Compound & System & Functional & Remark & Result \\
\hline
a free-standing (111) film of 5 cation layers cut from polar orthorhombic (Pca21) Hf0.5Zr0.5O2 & polar axis c, Hf and Zr in alternate planes, with 3 H2O taken up on each face per 45 Å² cell & r2SCAN+rVV10 & not checked against measurements; sensitive to the arrangement of H; the k-mesh can miss a band edge & ionization energy (IE) of the surface toward which the polarization points 5.18 eV; ionization potential (IP) of the negative polar face 6.98 eV; depth of the conduction band minimum below the vacuum level of the positive polar face 1.54 eV; electron affinity (EA) on the face with negative polarisation charge 3.34 eV; calculated band gap (counting any surface states) 3.64 eV \\
amorphous In-Zn oxide (In:Zn = 2:1) & O atom (bonded to 2 In and 2 Zn at 2.01 to 2.19 Å), defect-free, quenched sample 1 & r²SCAN & such values missed their lab check; a learned potential made the glass & NQCC C_Q for ¹⁷O 4.16 MHz; EFG tensor asymmetry 0.75 \\